At the DFT-PBEsol level, Y2Si2S7 (C2/m) shows a formation enthalpy of -1.20 eV per atom.
According to BEEF-vdW, ordered Mg0.2Cd0.8Te0.6S0.4 (Cm, No. 8) has a formation enthalpy of -0.63 eV per atom.
At the DFT-r2SCAN level, SrZnO2 (R-3m) shows a formation enthalpy of -2.18 eV per atom.
According to SOGGA, ordered SrMgAg2Al0.5In1.5 (Cm, No. 8) has a formation enthalpy of -0.26 eV per atom.
At the PET-OMat-S (machine-learned potential) level, Ag2PbTe3 (Imm2) shows a formation enthalpy of -0.10 eV per atom.
At the DFT-HSE06 level, Mg9InSn2 (P4/mmm) (remark: doubtful: it includes the strain energy of another functional's geometry) shows a formation enthalpy of -0.13 eV per atom.
At the DFT (LDA) level, CoPdNi4 (P3m1, No. 156) (remark: doubtful: it includes the strain energy of another functional's geometry) shows a formation enthalpy of 0.09 eV per atom.
At the RPA@r²SCAN level, Hf2P2Se (P-3m1, No. 164) shows a formation enthalpy of -0.84 eV per atom.
At the PET-OMat-S (machine-learned potential) level, SrMg6Ga2 (P4/mmm, No. 123) shows a formation enthalpy of -0.18 eV per atom.
According to r²SCAN-L, AlCo2Ni (P4/mmm, No. 123) has a formation enthalpy of -0.27 eV per atom.
At the DFT-r2SCAN level, ordered Rb0.5Na0.5MgSb (P4mm, No. 99) shows a formation enthalpy of -0.67 eV per atom.
According to DFT-HSE06, ZrPd5As (P4/mmm) (remark: doubtful: it includes the strain energy of another functional's geometry) has a formation enthalpy of -0.83 eV per atom.
According to PET-OMAD-S (machine-learned potential), Ga6AlAsSb6 (Imm2, No. 44) has a formation enthalpy of -0.15 eV per atom.
At the WC level, La2AlSi (Amm2, No. 38) (remark: doubtful: it includes the strain energy of another functional's geometry) shows a formation enthalpy of -0.58 eV per atom.
According to DFT-PBEsol, ordered AlAs0.25Sb0.75 (Amm2, No. 38) has a formation enthalpy of -0.17 eV per atom.
According to TPSS, ordered Mg0.2Zn0.8S0.6Te0.4 (Imm2, No. 44) (remark: doubtful: it includes the strain energy of another functional's geometry) has a formation enthalpy of -0.70 eV per atom.
At the DFT (LDA) level, Li3MoO3F3 (R3) shows a formation enthalpy of -2.78 eV per atom.
According to PET-OMat-S (machine-learned potential), Fe3Ni3Zn2C2 (Fmmm, No. 69) has a formation enthalpy of -0.05 eV per atom.
According to SCAN, SrPdNi (Imma, No. 74) (remark: doubtful: it includes the strain energy of another functional's geometry) has a formation enthalpy of -0.30 eV per atom.
At the BEEF-vdW level, Bi2Sb4O8Te (P-1) shows a formation enthalpy of -1.17 eV per atom.
At the DFT-r2SCAN level, InGaY4Sb6 (Cm) shows a formation enthalpy of -0.69 eV per atom.
At the DFT-HSE06 level, AuMg5 (P-62m, No. 189) shows a formation enthalpy of -0.21 eV per atom.
According to DFT (LDA), SrMg2H6 (P-31m, No. 162) has a formation enthalpy of -0.41 eV per atom.
According to DFT (LDA), ordered Ca2Pd2Zn0.5Hg0.5 (C2/m, No. 12) (remark: doubtful: it includes the strain energy of another functional's geometry) has a formation enthalpy of -0.70 eV per atom.
At the MACE-MPA-0 (machine-learned potential) level, In2Ga3P3TeSe2 (Pmm2, No. 25) shows a formation enthalpy of -0.42 eV per atom.
At the DFT-PBEsol level, Ba2NiCu (Amm2) shows a formation enthalpy of 0.05 eV per atom.
According to PBEsol+D3(BJ), Cd3HgZn2Te5Se (Cm, No. 8) (remark: doubtful: it includes the strain energy of another functional's geometry) has a formation enthalpy of -0.25 eV per atom.
According to DFT-PBEsol, ScIn2AlO6 (C2/m) has a formation enthalpy of -2.39 eV per atom.
At the DFT-r2SCAN level, CaP4 (P2_1/c, No. 14) shows a formation enthalpy of -0.60 eV per atom.
At the DFT-r2SCAN level, B4P2AsSb (R3m, No. 160) shows a formation enthalpy of -0.07 eV per atom.
At the LAK level, TaSi2C3 (P3m1) (remark: doubtful: it includes the strain energy of another functional's geometry) shows a formation enthalpy of -0.04 eV per atom.
At the rev-vdW-DF2 level, Sn2CSi (C2) shows a formation enthalpy of 0.45 eV per atom.